{"compound": "YGa2InN4", "space_group": "P2/m", "method": "GGA-PBEsol", "mean distance from the Ga site to its 6 nearest neighbours [Å]": 2.178}
{"compound": "Sc5Ga2N7", "space_group": "C2/m", "method": "GGA-PBEsol", "mean distance from the Ga site to its 6 nearest neighbours [Å]": 2.188}
{"compound": "Sc7GaN8", "space_group": "P2/m", "method": "GGA-PBE", "mean distance from the Ga site to its 6 nearest neighbours [Å]": 2.227}
{"compound": "CuGaCl4", "space_group": "P2/m", "method": "PBE+D3(BJ)", "mean distance from the Ga site to its 6 nearest neighbours [Å]": 2.412}
{"compound": "Sc4Ga3N7", "space_group": "Cm", "method": "GGA-PBEsol", "mean distance from the Ga site to its 6 nearest neighbours [Å]": 2.173}
{"compound": "Ga3AlN4", "space_group": "C2/m", "method": "GGA-PBE", "mean distance from the Ga site to its 6 nearest neighbours [Å]": 2.125}
{"compound": "YScGaN3", "space_group": "C2/m", "method": "r²SCAN", "mean distance from the Ga site to its 6 nearest neighbours [Å]": 2.245}
{"compound": "Sc2Ga2AlN5", "space_group": "C2/m", "method": "r²SCAN", "mean distance from the Ga site to its 6 nearest neighbours [Å]": 2.153}
{"compound": "InGaO3", "space_group": "C2/m", "method": "GGA-PBEsol", "mean distance from the Ga site to its 6 nearest neighbours [Å]": 2.045}
{"compound": "Sc2In3GaN6", "space_group": "Cm", "method": "GGA-PBE", "mean distance from the Ga site to its 6 nearest neighbours [Å]": 2.230}
{"compound": "K4LiGaF8", "space_group": "C2/m", "method": "GGA-PBE", "mean distance from the Ga site to its 6 nearest neighbours [Å]": 1.933}
{"compound": "Y6ScGaN8", "space_group": "P2/m", "method": "GGA-PBEsol", "mean distance from the Ga site to its 6 nearest neighbours [Å]": 2.303}
{"compound": "β-GaAlO3", "space_group": "C2/m", "method": "GGA-PBE", "mean distance from the Ga site to its 6 nearest neighbours [Å]": 2.240}
{"compound": "YGaAl2N4", "space_group": "C2/m", "method": "GGA-PBEsol", "mean distance from the Ga site to its 6 nearest neighbours [Å]": 2.188}
{"compound": "GaScN2", "space_group": "C2/m", "method": "GGA-PBE", "mean distance from the Ga site to its 6 nearest neighbours [Å]": 2.188}
{"compound": "GaSiGe2", "space_group": "P2", "method": "DFT-LDA", "mean distance from the Ga site to its 6 nearest neighbours [Å]": 2.640}